Q: What does DFT (r2SCAN) give for SrMnRhAs$_2$ in #22?
A: The incompressibility is 64 GPa.

Q: What does DFT-PBEsol give for ZrZnAg$_2$ in #119?
A: The incompressibility is 125 GPa.

Q: What does DFT-PBEsol give for LuTaN$_2$O in #26?
A: The incompressibility is 171 GPa.

Q: What does MACE-MPA-0 (machine-learned potential) give for Cu$_2$Ag$_3$ in #12?
A: The incompressibility is 96 GPa.

Task: estimate the PBEsol+D3 result for Cd2AsI in I-42d.
Answer: incompressibility 45 GPa

Q: What does vdW-DF2 give for KBeP in #187?
A: The incompressibility is 45 GPa.

Task: estimate the SevenNet-0 (machine-learned potential) result for YZrBi in P4/nmm.
Answer: incompressibility 69 GPa

Q: What does DFT-PBEsol give for Y3ScS4 in Pm-3m?
A: The incompressibility is 104 GPa.

Task: estimate the SevenNet-l3i5+D3(BJ) (machine-learned potential) result for HfZrSnS$_6$ in #8.
Answer: incompressibility 42 GPa

Task: estimate the PET-OMat-S (machine-learned potential) result for Al$_3$BN$_2$P$_2$ in #8.
Answer: incompressibility 132 GPa

Q: What does SevenNet-l3i5 (machine-learned potential) give for Ca$_4$SeTe$_3$ in #65?
A: The incompressibility is 37 GPa.

Q: What does DFT-PBEsol give for MgCdSn$_2$P$_4$ in #82?
A: The incompressibility is 63 GPa.

Task: estimate the MACE-MPA-0 (machine-learned potential) result for CdGa$_4$Bi$_4$Te in #160.
Answer: incompressibility 40 GPa

Task: estimate the DFT (r2SCAN) result for silver aluminium oxide in #122.
Answer: incompressibility 127 GPa

Task: estimate the DFT-PBEsol result for Y$_2$Cu$_2$Ga in #65.
Answer: incompressibility 80 GPa

Q: What does DFT-PBEsol give for molybdenum monoarsenide in #187?
A: The incompressibility is 203 GPa.

Q: What does PET-MAD-S 1.6 (machine-learned potential) give for Hf$_3$Sb in #223?
A: The incompressibility is 116 GPa.

Q: What does DFT-PBEsol give for Au5GaSb in P4/mmm?
A: The incompressibility is 127 GPa.

Q: What does SevenNet-l3i5 (machine-learned potential) give for CuGaGe$_2$O$_6$ in #146?
A: The incompressibility is 144 GPa.

Task: estimate the DFT-PBEsol result for SrAg$_2$Al in #160.
Answer: incompressibility 45 GPa

Q: What does AM05 give for NaLi2F3 in Immm?
A: The incompressibility is 54 GPa.

Task: estimate the rVV10 result for HfSnS3Te in P3m1.
Answer: incompressibility 34 GPa

Task: estimate the PET-OMAD-S (machine-learned potential) result for ScTiB$_4$ in #191 (1 + 1 superlattice).
Answer: incompressibility 202 GPa

Q: What does DFT (LDA) give for Mg4HgO5 in I4/m?
A: The incompressibility is 160 GPa.